Computed values

Crystal  Space group  Theory  Remark  Ba2Sn3O8–Sr2Sn3O8 mixing energy (C2/m endmembers as reference) [meV per atom]
BaSrSn3O8  Cm  HSE06  doubtful: it includes the strain energy of another functional's geometry  7.261